First-principles data

Crystal  Symmetry  Functional  Net moment [μB/atom]
Hg2O6PdPu  C2/m  r²SCAN  0.00